Calculated properties

| formula | symmetry | case | functional | remark | result |
|---|---|---|---|---|---|
| otherwise H-terminated Si(110) | - | band of the bend of SiH bonded to three Si (4 modes per cell) at the reacting site before the step SiH3Cl(g) → SiH3* + Cl* (at two bonded surface atoms (bare Si and bare Si)), 1.3 nm² cell | r2SCAN+rVV10 | - | harmonic wavenumber (intensity-weighted mean) 631 cm-1; harmonic wavenumber with D in place of H 471 cm-1 |
| Si0.5Ge0.5(100)-(2×1), with one Cl on each dimer atom | - | one impact of a neutral 25 eV Ar atom, incident along the normal, aimed at a point 0.1 Å from the middle of the widest gap between the top atoms, on a line that passes 1.85 Å from Ge 1.2 Å below the top and 0.23 Å from Ge 2.5 Å below the top, slab at 0 K, at the moment of the greatest force on the projectile | PBEsol on r2SCAN geometries | not checked against measurements; one trajectory, not a mean | potential energy (relative to the slab at rest and the projectile far away) 16.63 eV |
| [AuCl(OH)]− in water | - | linear, singlet | B3LYP-D4/C-PCM with no outer waters | - | highest harmonic wavenumber 3786 cm-1 |
| Si–Si hydrolysis of SiH(SiH3)2-SiH3 (silicon cluster model, aqueous, HF-assisted) | - | 3 further explicit waters, etchant at 1 mol/L, direct path with no adduct | r2SCAN-D4/SMD//B3LYP-D4 | this method missed its lab check | Gibbs energy of the reactant complex relative to the separated reactants (25 °C) 29.3 kJ/mol; Gibbs energy of the transition state relative to the separated reactants (Si-O forms, Si-Si breaks and 5 H transfers, 25 °C) 147.7 kJ/mol; Gibbs energy of the product complex relative to the separated reactants (25 °C) -15.9 kJ/mol |
| o-HfO2 | Pca21 | C_{Hf} defect | DD-RSH-CAM | - | distance from the C atom to its nearest neighbour, O (charge +1) 1.26 Å; displacement of the C atom from the lattice site (charge +1) 1.28 Å; distance from the C atom to its nearest neighbour, O (charge 0) 1.26 Å; displacement of the C atom from the lattice site (charge 0) 1.28 Å; distance from the C atom to its nearest neighbour, O (charge -2) 1.28 Å; displacement of the C atom from the lattice site (charge -2) 1.63 Å |
| initially bare rutile TiO2(110), after adsorbing 5.2 HCl per nm² | - | 1.15 nm² cell | r2SCAN+rVV10 | a rebuilt layer, which a real surface needn't reach; sensitive to the slab's thickness | mean Bader charge (added Cl bonded to 1 Ti) -0.60 e; mean Cl-Ti bond length (added Cl bonded to 1 Ti) 2.363 Å |
| bare AlN(10-10) | - | F atom (bonded to Al of the surface) of reacted HF (split into F (on Al) and H (on N)), coverage 1.08 per nm² | r2SCAN ΔSCF on r2SCAN+rVV10 geometries | its lab check passed, but had no case like this; other products may be lower | core-level F 1s binding energy (from the vacuum level of the adsorbate-free surface, calibrated to one measured line) 689.25 eV |
| AlMe2Cl adsorbed on amorphous InGaZnO4 with 6.9 OH per nm² | - | coverage 0.86 per nm², intact | rev-vdW-DF2//r2SCAN+rVV10 | not checked against measurements; one small patch, and a learned potential made the glass; counts from the monomer, though the vapour can be largely dimers; the surface is metastable, as it has a lower form; a bond of the surface opens | adsorption energy (negative if bound) -1.96 eV |
| the reaction Ti(CH3CH(CH3)O)4(g) + 1/2 [AlI3]2(g) + 7/2 H2(g) → TiAl(s) + 4 CH3CH(CH3)OH(g) + 3 HI(g) | - | - | RPBE//rev-vdW-DF2 | this method missed its lab check, putting depositions too far uphill | electronic reaction energy 5.79 eV; reaction free energy with each gas at 1 bar (200 °C) 4.29 eV; reaction free energy with each gas at 1 bar (300 °C) 3.93 eV; reaction free energy with each gas at 1 bar (400 °C) 3.60 eV |
| gas-phase reaction ZrHCl3 → ZrCl3 + H | - | - | a collision-limit estimate on r2SCAN-D4//PBE0-D3(BJ) | not checked against measurements | log10 of an upper bound on the high-pressure rate constant in s⁻¹ (200 °C) -14.8; log10 of an upper bound on the high-pressure rate constant in s⁻¹ (300 °C) -9.4; log10 of an upper bound on the high-pressure rate constant in s⁻¹ (400 °C) -5.6 |
| adsorbed [Ru(acac)(CO)] on the (10-15) surface of ruthenium | - | acac: acetylacetonate | r2SCAN+rVV10//rev-vdW-DF2 | the same calculation in rev-vdW-DF2 missed its lab check | formation energy (against Ru(s), CH4(g), H2O(g) and H2(g)) 4.59 eV |
| dehydrated a-SiO2 with 1.4 free OH groups per nm² and strained, exposed Si atoms | - | band of the bend of OH bonded to Si (mixed with the Si-O stretch of OH bonded to Si; motion of the slab's own bonds; the higher in wavenumber of 2 such; one mode per cell), 1.5 nm² cell | r2SCAN+rVV10 | one small patch, and a learned potential made the glass | share of the named motion in the band 64 % |
| C in fcc Cu at the Σ = 11 symmetric tilt boundary, GB plane (113), rotation axis [1-10] | - | one solute atom per 0.85 nm² | GGA-PBEsol | the same calculation in r2SCAN missed its lab check | segregation energy from an interstitial site in bulk Cu (negative if bound) (most stable site) -0.79 eV |
| nickel-doped Hf0.5Zr0.5O2 in the polar Pca2_1 phase, Ni on 9.38% of cation sites with compensating V_O on 4.69% of O sites | - | stress-free, one quasi-random Zr15Hf14Ni3O61 cell | GGA-PBEsol | not checked against measurements; the gap is narrow, which makes responses unsure | mean optical permittivity 5.46 |
| zinc-blende GaSb | F-43m | P on Sb's site, neutral | r2SCAN + T-matrix and Boltzmann transport | this method missed its lab check | lattice thermal conductivity at 300 K (1e17 defects/cm³) 36.2 W/(m K); lattice thermal conductivity at 300 K (1e18 defects/cm³) 36.1 W/(m K); lattice thermal conductivity at 300 K (1e19 defects/cm³) 34.6 W/(m K); lattice thermal conductivity at 300 K (1e20 defects/cm³) 26.1 W/(m K); lattice thermal conductivity at 300 K (1e21 defects/cm³) 11.3 W/(m K) |
| hexagonal La2O3 | - | V_{O} defect, on the O site with 6 La neighbours at a mean 2.73 Å, net spin 0 μB at charge 0 and 1 μB at charge -1 | DD-r2SCAN | one charge is never the lowest (negative U); the host also self-traps holes; such values missed their lab check | emission width at 0 K (hole capture at charge -1) 0.48 eV |
| monolayer MoS2 with an adsorbed Ni_6 cluster | - | lowest flat-lying form | r2SCAN+rVV10 | - | shortest Ni-Ni distance within the cluster 2.99 Å; shortest distance to a surface S atom 2.07 Å; net Bader charge on the cluster 2.03 e; net Hirshfeld spin moment on the cluster 0.0 μB; adhesion energy against the free cluster frozen in this shape (positive if bound) 13.57 eV |
| oxygen vacancy in amorphous indium–gallium–zinc oxide (In:Ga:Zn atomic ratio 2:1:2) | - | mean over sites | HSE06 hybrid DFT | a learned potential made the glass; probably too shallow; leaves out levels buried in the valence band, so may be too shallow; some of its traps are shallow in r2SCAN, and may ionise in a larger cell | filled Kohn-Sham defect level relative to the conduction band minimum (charge 0) -1.18 eV |
| TiN(001)/a-Al2O3/TiN(001) (+5.2 O/nm²) | - | N atom (bonded to 5 Ti at 2.04 to 2.16 Å; 4.0 Å from the defect's centre; in the electrode's outer plane) at Y on Al's site (3.6 Å into the amorphous Al2O3 from the electrode's outer plane) in a stack | LAK ΔSCF on r2SCAN geometries | atoms' shifts narrowly missed their lab check; one small model of the interface; the stack has a lower, rebuilt form; includes a wider rearrangement of the stack; atoms move off their sites | core-level N 1s binding-energy shift (relative to the same atom without the defect) -0.13 eV |
| amorphous indium gallium zinc oxide with an atomic ratio of In:Ga:Zn = 1:1:2 | - | In atom (bonded to 6 O; 2.80 Å from the defect) at interstitial H (charge +1; as a hydroxyl; nearest metals Zn at 2.3 Å, In at 2.6 Å, In at 2.8 Å, Ga at 2.8 Å and Zn at 3.3 Å) | HSE06 on r2SCAN geometries | such values missed their lab check, which had only other elements; a learned potential made the glass | quadrupole coupling C_Q of ¹¹⁵In 312 MHz |
| (0001) surface of β-Si3N4 terminated by NH2 (6.0 nm⁻²) and NH (6.0 nm⁻²) | - | etch step (*N)2(*NH)Si(OH) + HF(g) → (*N)2(*NH)SiF + H2O(g) (HF replacing OH), 1.50 nm² cell | r2SCAN+rVV10 | - | length of the new Si-F bond in the product 1.61 Å |
| •C≡Si3 center with H added close to the SiO2/4H-SiC{0001} interface | - | 0.9 Å into the 4H-SiC from interface 2, the C face, (000-1), of 4H-SiC against SiO2 | r2SCAN meta-GGA | one site in one model; this method missed its lab check | C-H bond length (charge state 0) 1.093 Å; harmonic C-H stretch wavenumber (charge state 0) 3069 cm-1; anharmonic C-H stretch wavenumber (charge state 0) 2952 cm-1; harmonic C-D stretch wavenumber (charge state 0) 2253 cm-1; anharmonic C-D stretch wavenumber (charge state 0) 2190 cm-1 |
| clean Mo(110) surface | - | inhibitor layer of (dimethylamino)dimethyl(octyl)silane (bound by SiMe2(nOct)(NMe2) → SiC12H28N* + ½ H2), 1.54 nm² cell, 0.7 molecules per nm² | r2SCAN+rVV10 | - | mean length of the Si-Mo bonds to the surface 3.15 Å; mean length of the C-Mo bonds to the surface 2.39 Å; mean length of the N-Mo bonds to the surface 2.39 Å; mean Bader charge of a molecule's largest adsorbed fragment -0.77 e; change in the cell's dipole moment from the uninhibited surface (positive if its positive end points outward) 1.00 e Å |
| Al(Hf) substitutional point defect at the 180° domain wall with (010) wall plane in FE orthorhombic Pca2_1 Hf0.5Zr0.5O2 | - | with the tetragonal pattern kept and the polar layers in register, cations ordered in planes that alternate along c, at +1% biaxial strain across the polar axis, charge -1, defect at (0, 0, 0) of the non-polar parent's cell, one defect per 53 Å² of wall, wall moving with oxygen staying in its cation tetrahedron | PBEsol on r2SCAN+rVV10 geometries | not checked against measurements | barrier for the same area of wall without the defect 0.179 eV |
| 5-coordinate surface site on α-AlF3(01-12) | - | reaction Al(N2H4)* + 3 F* → Al vacancy + AlF3(N2H4)(g) at a top Al atom (originally bonded to 5 F), 1.92 nm² cell | HSE06-D3(BJ)//r2SCAN+rVV10 | not checked against measurements | desorption energy of the etch product 5.86 eV |
| reaction Ru(C6H6)(C4H6)(g) → Ru(C4H6)(g) + C6H6(g) | - | ligand: butadiene | B2GP-PLYP-D3(BJ)//ωB97X-D3(BJ) | not checked against measurements | bond dissociation energy at 0 K 3.45 eV |
| amorphous In-Ga oxide (In:Ga = 1:2) | - | O atom (bonded to 3 Ga; 3.62 Å from the defect) at an O vacancy holding two H (charge +2; as one H on metal and a hydroxyl; the missing O was bonded to 4 Ga; nearest metals Ga at 1.8 Å, Ga at 2.0 Å, Ga at 2.2 Å, Ga at 2.2 Å and Ga at 3.3 Å) | r2SCAN meta-GGA | such values missed their lab check; a learned potential made the glass | quadrupole coupling C_Q of ¹⁷O 6.08 MHz; field-gradient asymmetry η 0.27 |
| P/IrAl(110) (Al–Ir-terminated surface) | - | 2.0 P atoms/nm², most stable site | BEEF-vdW on rescaled rev-vdW-DF2 geometries | the same calculation in rev-vdW-DF2 missed its lab check on pure metals | adsorption energy (P taken from gaseous PH3 minus 3/2 H2, negative if exothermic) -0.93 eV |
| gaseous Ir(Me-amd)2⁺ | - | singlet, cation of: bis(N,N'-dimethylacetamidinato)iridium | B2GP-PLYP-D3(BJ)//ωB97X-D3(BJ) | a ground state's spin is unsure | electronic energy of the triplet relative to the singlet 0.40 eV |
| Ni(iPr-amd)2 adsorbed on Al/Ni-terminated NiAl(110) | - | iPr-amd: N,N'-diisopropylacetamidinate | rev-vdW-DF2 | this method missed its lab check | adsorption energy (negative if bound) -2.07 eV; formation energy (against Ni(s), CH4(g), NH3(g) and H2(g)) 12.92 eV |
| one adsorbed Au atom at a B-type step (triangular, {111}-like step face) on Au(111) | - | - | RPBE | - | energy at the step's foot relative to the terrace -0.406 eV |
| interstitial Mo impurity in hydrogenated silicon nitride dielectric (amorphous SiN:H, [H] = 20 at.%) | - | charge +3, mean over cells' lowest sites | r2SCAN meta-GGA | the glass is a bond-switching model; the guest binds to a flaw of the glass in some cells | Bader charge of Mo 1.64 e; net spin moment 3 μB |